formula  system  functional  remark  result
the gas-phase dissociative ionization e⁻ + CoH(CO)4 → CoH(CO)3 + CO⁺ + 2 e⁻  -  r2SCAN-D4//ωB97X-D3(BJ)  not checked against measurements  thermochemical threshold Eth(0 K) 15.70 eV
tetragonal (P42/nmc) ZrO₂:Er with Er at a cation-site fraction of 6.25% and compensating V_O at an O-site fraction of 1.56%  no applied stress, one SQS realization with cell contents Zr₃₀Er₂O₆₃  DFT-LDA  not checked against measurements  short lattice constant of the pseudocubic cell 5.044 Å; intermediate edge length of the pseudocubic cell 5.051 Å; max(apc, bpc, cpc) 5.095 Å
aqueous-phase reaction between CH₃C(O)OOH and Si(GeH₃)₄ forming CH₃COOH and Si(GeH₃)₃(OGeH₃)  undissociated solutes at 1 mol L⁻¹ in pure water, no explicit solvent molecules  PBE0-D3(BJ)/SMD//B3LYP-D4  checked against only a few measurements  Gibbs free energy change for the reaction at 25 °C -378.5 kJ mol⁻¹
protolysis reaction TiI₄(g) + HN(CH₃)₂(g) → Ti(N(CH₃)₂)I3(g) + HI(g)  -  ωB97M-V//ωB97X-D3(BJ)  this method missed its lab check on activation energies  H(TS) − H(separated reactants) at 298 K on the singlet (S = 0) surface 27.4 kJ mol⁻¹